PaPb2O4Cl in P4/mmm, No. 123 was studied in r2SCAN+rVV10, where its magnetic moment equals 0.00 μ_B/atom.